Calculated properties

When defect complex of an oxygen vacancy and an added fluorine atom near the a-HfO2/a-In3GaZn2O8 heterointerface (within non-crystalline In3GaZn2O8, 2.9 Å from interface no. 1) is calculated with r2SCAN meta-GGA (remark: one site in one model; includes a wider rearrangement of the stack; a lower structure may be missing; not checked against measurements), the binding energy (positive if bound) relative to interstitial F 5.4 Å into the amorphous In3GaZn2O8 (Fermi level at the VBM of amorphous In3GaZn2O8) is 1.02 eV, the binding energy (positive if bound) relative to interstitial F 5.4 Å into the amorphous In3GaZn2O8 (Fermi level at mid-gap of amorphous In3GaZn2O8) is 1.83 eV and the binding energy (positive if bound) relative to interstitial F 5.4 Å into the amorphous In3GaZn2O8 (Fermi level at the CBM of amorphous In3GaZn2O8) is 1.83 eV.